First-principles data

- gaseous InMe2(OtBu), name: (tert-butoxo)dimethylindium: binary-encounter-Bethe (BEB) theory on G0W0 levels//ωB97X-D3(BJ) (remark: this method missed its lab check) peak total electron-impact ionization cross section 24.9 Å²
- gaseous AsF3, name: arsenic trifluoride: binary-encounter-Bethe (BEB) theory on Hartree-Fock orbitals with an ωB97M-V threshold (remark: this method missed its lab check) peak total electron-impact ionization cross section 5.48 Å²
- gaseous PbO, name: lead monoxide: binary-encounter-Bethe (BEB) theory on G0W0 levels//ωB97X-D3(BJ) (remark: this method missed its lab check; too low, as an outer core shell is left out) peak total electron-impact ionization cross section 6.40 Å²
- gaseous InMe3(OMe2), name: (dimethyl ether)trimethylindium: binary-encounter-Bethe (BEB) theory on Hartree-Fock orbitals with an ωB97M-V threshold (remark: this method missed its lab check) peak total electron-impact ionization cross section 20.7 Å²